Calculated properties

Q: What does LDA on r2SCAN+rVV10 geometries give for a free-standing (101) film of 5 cation layers cut from tetragonal (P42/nmc) HfO2 (indexed on a 3.6 × 3.6 × 5.2 Å cell, with 4 × (O added as a peroxide) on each face per 45 Å² cell) (remark: not checked against measurements; the bare film is only metastable; it may have no barrier to the lower form; only metastable)?
A: The energy to add oxygen from O2 to the adsorbate-free film as peroxide, per added atom (negative if downhill) is 0.161 eV.

Task: estimate the HSE06 on r2SCAN+rVV10 geometries result for an isolated slab with 6 metal-atom layers built from bulk ferroelectric Pca21 Hf0.5Zr0.5O2 in the (100) orientation (polar axis along c, alternating Hf and Zr planes, 3 H2O adsorbed per 26 Å² surface cell on each side) (remark: the same calculation in r2SCAN+rVV10 missed its lab check; the bare film is only metastable).
Answer: ΔE_ads per H2O vs. the bare slab (exothermic if negative) -0.936 eV